Simulation summary

Calculations on the Hf₄GeSi (101) surface in P4/mcc, #124 (10.2 Å thick film) with PBEsol yield a surface energy γ of 2.3 J m-2.
Calculations on CaV₂O₄ (calcium vanadium oxide) in I4₁/amd, #141 with r²SCAN yield a unit-cell parameter a of 5.993 Å and a c of 9.316 Å.
Calculations on BaAu₂SnSeS₃ in P1, #1 with r²SCAN yield a formation energy of -0.9 eV per atom.
With r²SCAN+D3(BJ), we obtain for an O(N) center in Sc₂TiSnN (scandium titanium tin nitride) in P4/mmm, #123 (1 out of 6) an electronic DOS in a window of about ±0.4 eV centered on the Fermi energy of 0.791 states/eV per atom.
With r²SCAN, we obtain for a neutral V(Te) center (next to 4 Ag and 2 Bi) in Ag₃BiTe₄ (silver bismuth telluride) in C2/m, #12 (24-atom host supercell) a mean outward NN displacement Δr around the defect of 0.045 Å and a greatest distance moved by any host atom of 0.259 Å.
With PBEsol, we obtain for Li5AgV2S6Se2 in Cm an atomic volume of 26 Å³/atom.
Calculations on the (010) face of Sc₃FeC₄ (scandium iron carbide) in Immm, #71 (8.6 Å thick film) with HSE06 yield an electronic DOS in a window of about ±0.2 eV centered on the Fermi energy of 0.211 states/eV per atom, a spin polarisation of the electronic states near the Fermi level of -20.84 % and a largest single-site spin moment (m_max) of 2.913 μ_B.
Calculations on a Nb(Ti) center in Ti-Rh-Zn compound TiRhZn in P3̄m1, #164 (1 out of 12) with BEEF-vdW yield an electronic DOS in a window of about ±0.4 eV centered on the Fermi energy of 0.625 states/eV per atom.
Calculations on lithium hexahydridoplatinate(IV) in Fm3̄m, #225 with PBEsol yield an atomic volume of 8 Å³/atom.
With PBEsol, we obtain for the (11-20) surface of CoOsF6 in R-3 (5.2 Å film) a surface energy γ of 0.9 J m-2.
With r²SCAN+SOC, we obtain for the (010) face of Ti-Mo-Pt compound Ti₃Mo₂Pt in Cmmm, #65 (19.9 Å thick film) an electronic DOS in a window of about ±0.2 eV centered on the Fermi energy of 0.927 states/eV per atom.
Calculations on the (101) surface of Ti3Ru2 in P4/mmm (11.9 Å film) with HSEsol yield a workfunction of 3.8 eV.
Calculations on Ti3MoRh2 in P4/mmm with LDA (remark: doubtful: it includes the strain energy of another functional's geometry) yield a formation energy of -0.6 eV per atom.
Calculations on a neutral Pd(Ge) center (4-fold site) in La₂Pd₄InGe₃ (lanthanum palladium indium germanide) in P4̄m2, #115 (30-atom simulation cell, with respect to the elemental phases) with OFR2 (remark: doubtful: it includes the strain energy of another functional's geometry) yield a formation energy of 0.3 eV.
With r²SCAN+D3(BJ), we obtain for Sb substituting for S (site 3 of 7) in Cd4HgZn2S7 in Cm (1 in 21) a substitution energy of 2.9 eV.
Calculations on the (100) face of Rh-Pt compound Rh₅Pt₂ in I4/mmm, #139 (6.7 Å thick film) with BLYP yield a workfunction of 4.2 eV.